Simulation summary

vdW-DF3-opt2 gives K3Ta2AsSe11 in Cc a formation energy of -0.72 eV per atom.